Calculated properties

A Ga atom (bonded to 4 O; 3.09 Å from the defect) at an O vacancy (charge +2; the missing O was bonded to 1 In and 2 Zn; nearest metals Zn at 2.2 Å, In at 2.4 Å, Zn at 3.0 Å, Ga at 3.1 Å and Ga at 3.2 Å) in amorphous InGaZnO4 with a low mass density of 5.24 g cm⁻³ was studied in DFT-r2SCAN (remark: not checked against measurements; a learned potential made the glass; without the cell's charged background, about 0.2 eV higher per unit of positive charge; with the core hole its sign may differ), where its ΔE_B(Ga 1s, initial state) with respect to the pristine-film Ga average equals 0.60 eV and its Ga 1s BE shift (initial state only, same atom, defective minus pristine) equals 0.50 eV.

Within ωB97M-V//r2SCAN+rVV10, EtSH adsorbed on bare bixbyite In2O3(111) (coverage 0.56 per nm², intact) (remark: not checked against measurements; at best metastable, as a reacted form is lower in r2SCAN+rVV10) is found to have an adsorption energy (negative if bound) of -1.00 eV.

Within r2SCAN ΔSCF on r2SCAN+rVV10 geometries, a C atom (in a molecule with no bond to the surface; bonded to 3 C) of intact adsorbed benzaldehyde on α-cristobalite SiO2(101) slab with single (Q3) silanols at a coverage of 4.9 nm⁻² (coverage 0.61 per nm²) (remark: not checked against measurements) is found to have a core-level C 1s binding-energy shift (relative to C bonded to 3 C in gaseous benzaldehyde) of 0.05 eV, an initial-state part of the C 1s shift (relative to C bonded to 3 C in gaseous benzaldehyde) of 0.66 eV and a final-state (screening) part of the C 1s shift (relative to C bonded to 3 C in gaseous benzaldehyde) of -0.61 eV.

N-doped rutile TiO2 (2 N on O sites and 1 O vacancy per 8 formula units) (lowest arrangement found, stress-free, space group Imm2, the ideal rutile cell's axes a ≤ b) was studied in DFT-PBEsol (remark: not checked against measurements; undoped rutile TiO2 comes out much too soft; includes local shifts around the defects), where its mean polar displacement Δ_Ti along a equals 0.025 Å, its average b-axis polar displacement of titanium atoms equals 0.025 Å, its mean Ti polar displacement ⟨u_c⟩ equals 0.000 Å and its ionic polarization P_ion (nominal charges) equals 8.4 μC/cm².

Mg on Hf's site next to a vacancy of O in monoclinic HfO2 in P21/c (in its lowest form at each charge) was studied in DFT-HSE06 (remark: the supercell may bias an open shell's anisotropy; a doubtful electronic state; not checked against measurements), where its formation energy relative to the unstrained crystal at -1.5% hydrostatic volume strain, charge -1, Fermi energy at the valence band edge equals -10 meV, its formation energy relative to the unstrained crystal at +1.5% hydrostatic volume strain, charge -1, Fermi energy at the valence band edge equals 25 meV, its change in defect formation energy at -2% biaxial strain in the (001) plane for charge state -1, with the Fermi level at the VBM equals 10 meV, its change in defect formation energy at +2% biaxial strain in the (001) plane for charge state -1, with the Fermi level at the VBM equals -39 meV, its formation energy relative to the unstrained crystal at -1% strain under [100] uniaxial stress, charge -1, Fermi energy at the valence band edge equals 45 meV and its formation energy relative to the unstrained crystal at +1% strain under [100] uniaxial stress, charge -1, Fermi energy at the valence band edge equals -45 meV.

An unsupported (111) film with a thickness of 0.84 nm, made of intermetallic PtAl in P213 (12 atomic layers, unlike faces with the top one Pt-terminated and cut 0.87 Å above the next Al layer, 300 K, current along [1-21]) was studied in PBEsol on rescaled r2SCAN geometries (remark: not checked against measurements), where its ballistic-limit G/W equals 3.33 G₀/nm, its ballistic conductance per unit cross-sectional area equals 0.306 ×10¹⁵ S/m², its specific ballistic conductance (G/A) divided by its bulk value equals 1.48 and its electrical conductivity normalized to the bulk value for the same constant relaxation time equals 0.788.

SiH2I on CsCl-structured RuSi(110), mixed Ru/Si termination was studied in rev-vdW-DF2, where its minimum bond length from adsorbed-species silicon to surface ruthenium equals 2.38 Å, its minimum bond length from adsorbed-species iodine to surface ruthenium equals 2.79 Å, its Si–H bond distance in the adsorbate equals 1.50 Å and its Si–I bond distance in the adsorbate equals 2.64 Å.

Within DFT-HSE06, the chlorine adatom defect on an unsupported buckled honeycomb arsenic monolayer (remark: not checked against measurements) is found to have an uncharged-defect formation energy (μ from Cl2 gas) of -0.08 eV.

Within DFT-HSE06, P on Si's site in HfSiO4 in I41/amd (charge -2, spin 1/2, about C1 symmetry, nucleus: Si with 4 O at 1.66 to 1.75 Å and 1 P at 2.44 Å, 2.44 Å from the atom with the most spin) (remark: this charge is never the stable one; the isotropic part lacks core polarization) is found to have a ²⁹Si HFC A_xx (principal value of smallest magnitude) of -42.1 MHz, a ²⁹Si hyperfine parameter A_2 (principal values ordered by magnitude) of -42.3 MHz and a ²⁹Si HF tensor principal value A_ii (largest in magnitude) of -57.4 MHz.

the aqueous conversion of [B(HO2)(OH)3]⁻ (tetrahedral, singlet, ligand bound by 1 O, protonated at O) to [BO(HO2)(OH)]⁻ (trigonal planar, singlet, ligand bound by 1 O, protonated at O) (balanced by liquid water; ligand, in any protonation state: peroxide) was studied in ωB97M-V/SMD//B3LYP-D4 with no outer waters (remark: not checked against measurements), where its standard free energy change ΔG° at 25 °C equals 18.9 kJ mol⁻¹.

Within optB88-vdW//rev-vdW-DF2, the dissociation of CH3CH2C* into CH3CHC* and H* on Si-terminated hexagonal MoSi2(10-11) (remark: the same calculation in rev-vdW-DF2 missed its lab check) is found to have an activation energy (E_a) relative to the adsorbed reactant state of 0.34 eV.

An aluminum-site vacancy in PtAl2 (platinum dialuminide) in Fm-3m was studied in PBEsol + transition-state theory with r2SCAN vibrations (remark: the same calculation in r2SCAN missed its lab check on diffusion in compounds), where its log10 D_d (D_d in cm²/s, diffusivity of the defect itself, T = 300 °C) equals -10.0.

Within r2SCAN+rVV10, the reaction P-O + HCl → P-Cl + H-O of one molecule with one P-O bond in P-doped silica glass (PSG, atomic P/Si = 1/8, Si32P4O74 supercell) (at one 1.57 Å bond picked as typical, with the attacked P bonded to 4 O, and the leaving O to 1 P and 1 Si at an angle of 122° to the bond, at the transition state) (remark: the glass is a bond-switching model) is found to have an imaginary vibrational frequency with the remaining glass atoms frozen of 145 cm^-1, a leaving-group distance d(P–O_lg) at the attacked P of 1.88 Å, an interatomic distance from the attacked P center to the Cl of the reacting molecule of 2.55 Å, a Cl(molecule)–H(transferred) distance of 1.93 Å and a d(O_leaving–H_transferred) of 1.01 Å.

Within r2SCAN on HSE06 geometries, substitutional platinum paired with substitutional arsenic in elemental silicon-I (charge -1, spin 1, about C3v symmetry, nucleus: Pt with 3 Si at 2.31 Å and 1 As at 2.42 Å, part of the defect and with the most spin) (remark: transition-metal guests' couplings missed their lab check; the ground state is unsure; sensitive to the k-mesh; much of the isotropic part may be the PAW potential's error; the orbital term is left out, and may be large; in a test radical the isotropic part was over 25% off the all-electron value) is found to have an average of the three principal values of the ¹⁹⁵Pt hyperfine tensor of -376 MHz.

the gas-phase oxidative addition of CH3CH2I to Rh(CH2CHCH2)(CO)2 to form Rh(CH2CHCH2)(C2H5)I(CO)2 was studied in PW6B95-D3(BJ)//ωB97X-D3(BJ) (remark: the same calculation in ωB97M-V missed its lab check on transition metals' reaction enthalpies), where its enthalpy change of the reaction at 298 K equals -11.6 kJ mol⁻¹.

substitutional Hf at a site 2.5 Å below the Cu(110) surface was studied in BEEF-vdW on rescaled rev-vdW-DF2 geometries (remark: the same calculation in rev-vdW-DF2 missed its lab check on pure metals), where its reaction energy ΔE for host + Hf(s) → Hf-substituted host + Cu(s) equals 0.06 eV and its segregation energy relative to the equivalent site 3.7 Å below the surface (negative if this site is favored) equals -0.29 eV.

Within rev-vdW-DF2, the reaction SiH3SiH2* → SiH3* + SiH2* on Si-terminated TaSi2(10-12) (remark: not checked against measurements) is found to have a reaction energy with each species adsorbed separately of -0.34 eV.

Sc-doped wurtzite GaN with Sc on 33.3% of cation sites (stress-free, one quasi-random Ga32Sc16N48 cell, single domain) was studied in DFT (LDA) (remark: not checked against measurements), where its elastic tensor component C11 equals 289 GPa, its elastic tensor component C12 equals 148 GPa, its elastic tensor component C13 equals 130 GPa, its elastic tensor component C33 equals 232 GPa and its elastic tensor component C44 equals 76 GPa.

intermetallic Sc6Pb5 in Ibam (r2SCAN structure, axes c < a < b) was studied in r2SCAN + Boltzmann transport with a constant mean free path (remark: this method missed its lab check), where its apparent charge-carrier density from the modulus of the mean Hall constant at 295 K equals 0.780 ×10²² cm⁻³ and its μ_Hall/ℓ (T = 295 K, MFP ℓ in nm) equals 1.89 cm2/V·s.

a stack of HfO2/SiO2 on Si0.5Ge0.5(001) strained to Si (interface 3, the second interface of SiO2 with HfO2) was studied in DFT-r2SCAN (remark: one small model of the interface; the alloy is an ordered stand-in; the same calculation in HSE06 missed its lab check), where its hole barrier from the VBM of amorphous SiO2 to the VBM of amorphous HfO2 (valence band offset) equals -0.55 eV and its CBO, CBM of a-HfO2 minus CBM of a-SiO2 equals -1.37 eV.

Within PBE0-D3(BJ) on r2SCAN+rVV10 geometries, the reaction Si-O + HF → Si-F + H-O of one molecule with one Si-O bond in amorphous SiO2 with one OH group to six Si (modelled as Si36O75H6) (at one 1.62 Å bond picked for a low product, with the attacked Si bonded to 4 O, and the leaving O to 2 Si at an angle of 138° to the bond) (remark: the glass is a bond-switching model) is found to have a computed E_g(Γ) before the molecule arrives of 8.18 eV, a computed E_g(Γ) of the cell in the reactant complex of 8.08 eV, a computed zone-centre energy gap of the cell at the reaction's saddle point of 8.05 eV and a computed zone-center band gap of the reacted supercell of 7.88 eV.

Within r2SCAN-D4/SMD//B3LYP-D4, the aqueous cleavage of the B-O bond of [B(OH)F2-OSiH3]⁻ (a cluster model of borosilicate glass) by H3PO4 (3 further explicit waters, etchant at 1 mol/L, dissociative path) (remark: this method missed its lab check) is found to have a relative Gibbs energy of the pre-reactive complex (25 °C, separated reactants as zero) of -2.8 kJ mol⁻¹, a Gibbs energy of the first transition state relative to the separated reactants (B-O breaks and H transfer, 25 °C) of 46.6 kJ/mol, a free-energy change at 25 °C from the separated reactants to the intermediate with the bond broken and the site left vacant of 42.1 kJ mol⁻¹ and a free energy of the product complex with respect to the isolated reactants at 25 °C of -2.4 kJ mol⁻¹.

Within r2SCAN + Landauer transport, the Σ29 (730)[001] symmetric tilt grain boundary in fcc Ir (remark: this method missed its lab check; may not be converged) is found to have a Sharvin-corrected specific resistance of 0.681 fΩ m², an electron reflection coefficient R (mean) of 58.3 % and an area-normalized Landauer conductance of 0.8558 ×10¹⁵ S/m².

interstitial H near the interface of SiO2 with the ±c faces of 4H-SiC (4.6 Å into the 4H-SiC from interface 1, the Si face, (0001), of 4H-SiC against SiO2, bonded to 1 C + 1 Si at charge +1, bonded to 3 Si at charge -1) was studied in DFT-HSE06 (remark: one site in one model), where its integrated spin density in charge state 0 equals 1 μB, its shortest interatomic distance from the H atom to a bonded neighbour, C, charge state 0 equals 1.091 Å, its net atomic charge on the H atom from IAO population analysis, charge state 0 equals 0.12 e and its max. Hirshfeld spin per atom (Si, q = 0) equals 0.28 μB.